- Ba<sub>2</sub>Ir<sub>3</sub>O<sub>8</sub>(110) surface (C2/m), 11.1 Å film: r2SCAN meta-GGA surface formation energy 0.81 J m⁻²
- CuLa<sub>2</sub>Pd<sub>2</sub>(100) surface (Immm), 4.5 Å film: DFT (PBEsol) surface formation energy 1.15 J m⁻²